formula; system; theory; remark; log10 of the uptake selectivity for W(110) over SiO2 (ratio of rates) at 150 °C; log10 of the uptake selectivity for W(110) over SiO2 (ratio of rates) at 250 °C; log10 of the uptake selectivity for W(110) over SiO2 (ratio of rates) at 350 °C
clean W(110) vs. amorphous SiO2 with 4.1 OH/nm²; "initial uptake of (cyclopentadienyl)tris(dimethylamido)hafnium after the inhibitor butanal (100 Pa; a layer with a one-molecule gap in each cell wherever it stays), precursor pressure at the surface 10 Pa"; transition-state theory on optB88-vdW//r2SCAN+rVV10 (no better than guessing on published processes); "r2SCAN+rVV10 missed its lab check on sticking probabilities; first steps on ideal surfaces, not a film's selectivity; one patch of a glass that a learned potential made; the slab has a lower form; this approach missed its lab check on selectivity; uptake on W(110) may be too low"; -4.5; -5.7; -6.5